Simulation summary

compound; space group; system; method; work function φ [eV]
WTi5C6 (100); C2/m, No. 12; 12.8 Å film; r²SCAN; 4.0
NaBi; -; (110) film, about 7 Å thick ({100} on the underlying cubic axes), with Pb for the outermost Na; GGA-PBE; 3.9